First-principles data

bare Pt(111) surface, surface Pt atom (bonded to 9 Pt, and to C and 2 Co of the adsorbate; 0.2 Å above the adsorbate-free surface's top heavy atom) beside the adsorbed product of the step CCTBA → CO* + C11H10Co2O5* (CCTBA dissociates at its Co-C bond), θ = 0.94 nm⁻²; r²SCAN on r²SCAN+rVV10 geometries (remark: the program warned about the relaxation's electronic state; the product may have lower forms); Bader charge of Pt (ground state) -0.07 e; Bader charge of Pt (with the core hole, counting its charge) -0.01 e